r2SCAN meta-GGA run on Ag2Sb in Fm-3m, on the lattice of Rh2Sb finished: average nearest-neighbor distance ⟨dNN⟩ = 2.596 Å, average distance from the Ag site to its 4 nearest neighbors = 2.596 Å